We ran r2SCAN on MgPt2In (P4/mmm) and found that its mean atomic volume is 16.5 Å3/atom. When tetragonal SiTi₂ (No. 140) is calculated with r2SCAN+SOC, the density of states within about 0.4 eV of the Fermi energy is 0.561 states/eV per atom.